First-principles data

rhombohedral ScBN<sub>2</sub> [R3m] by PBE -> conduction-band effective mass 1.26 mₑ
Cd2Zn4S3Te3 [Cm], +1% biaxial strain in the (001) plane by r2SCAN -> a 13.99 Å, unit cell dimension b 4.222 Å, c lattice constant 11.70 Å, density 5.144 g/cm3, average nearest-neighbour interatomic distance 2.468 Å, shortest Te–neighbor distance in the first coordination shell 2.601 Å
hexagonal CoNbB [P-62m] by PBEsol (remark: doubtful) -> net spin moment 0.07 μ_B/atom
SmOs3Pb2 [P6/mmm], at 3 GPa by PBEsol -> calculated band gap E<sub>g</sub> 0.00 eV
orthorhombic TiHfPbSrO<sub>6</sub> [Pmmm], biaxially strained by -1.5% in the (001) plane by PBEsol -> reciprocal of the direction-averaged inverse hole effective mass 0.487 mₑ, strain-induced change in total energy 6.747 meV atom⁻¹, half-trace of the in-plane stress tensor (compression negative) -5.469 GPa
Y2Sc2InN5 [R3m] by SevenNet-l3i5 (machine-learned potential) -> average volume per atom 13.2 Å³ per atom
yttrium ruthenate pyrochlore by LDA -> calculated band gap E<sub>g</sub> 0.00 eV
nickel(II) oxide, 2D sheet by WC -> vacuum work function 4.89 eV